Calculations on the trigonal SrMn2F6(10-11) surface [P-31m] (10.5 Å film) with HISS yield an electron affinity χ of 1.8 eV.
Calculations on a neutral Sb vacancy (V_Sb) in tetragonal Ba4SbTe2Br [I4/mmm] (40-atom cell, from the pure elements) with PBEsol (remark: doubtful) yield a defect formation enthalpy ΔH_f of 2.9 eV.
With r²SCAN+D3(BJ), we obtain for ZrPtSe2Te2 [P-3m1] a lattice parameter along the a axis of 3.889 Å and a lattice constant c of 12.02 Å.
With HSE06, we obtain for monoclinic InGaAl2B2Sb6 [C2] a calculated VBM–CBM gap of 0.4 eV.
Calculations on an As dopant on a P site (As_P) in dittmarite-type KH2CoPO5 (1 in 4) with r2SCAN (remark: doubtful) yield a substitutional energy of 4.0 eV.
With MACE-MPA-0 (machine-learned potential), we obtain for tetragonal Hf2Ta3Nb2C7 [I4mm] a second-order elastic constant C44 of 185.3 GPa and an isotropic Poisson ratio (VRH) of 0.235.
With r2SCAN, we obtain for the monoclinic Ba3MoO6(010) surface [C2/m] (12.1 Å film) (remark: doubtful: the cells may differ in a second way, such as a distortion that only some of them made, so their differences needn't come from the stated change) an electron affinity χ of 2.0 eV.
Calculations on rhombohedral Zr6ON3 [R3] with MACE-MPA-0 (machine-learned potential) yield a V/N of 15 Å^3/atom.
With HSE06, we obtain for K2PbSeTe [P21/m] a V/N of 42 Å^3/atom.
With r2SCAN, we obtain for Mg2YAu [F-43m] an average DOS within approximately ±0.4 eV of the Fermi level of 0.459 states/eV per atom.
Calculations on a Bi dopant on a Ta site (Bi_Ta) in trigonal TaSi2 [P3_112] (1 in 9) with LAK (remark: doubtful: it includes the strain energy of another functional's geometry) yield a substitutional energy of 7.4 eV.
Calculations on a Mg dopant on an Y site (Mg_Y) in monoclinic YHOS [P2_1/m] (1 in 8) with r2SCAN yield a substitutional energy of 4.6 eV.